Calculations on an YH2(110) (Fm-3m)/CaTiO3(100) (Pnma) junction with r2SCAN+rVV10 (remark: this method failed a lab check: work of separation) yield a work of separation of 1.77 J/m².
Calculations on a PdCoO2(01-12) (R-3m)/TlBiTe2(11-20) (R-3m) junction with r2SCAN+rVV10 (remark: this method failed a lab check: work of separation) yield a work of separation of 0.84 J/m².